formula & symmetry & case & theory & remark & result \\
\hline
tetragonal HfO$_{2}$ & P4$_{2}$/nmc & (100) face, 12.4-Å-thick slab & PBE & doubtful: it includes the strain energy of another functional's geometry & specific surface energy 1.24 J/m² \\
trigonal Zn$_{4}$SSe$_{2}$Te & P3m1 & neutral Se self-interstitial, relative to the pure elements, supercell of 32 atoms & PBE & - & formation energy E$_{f}$ 1.93 eV \\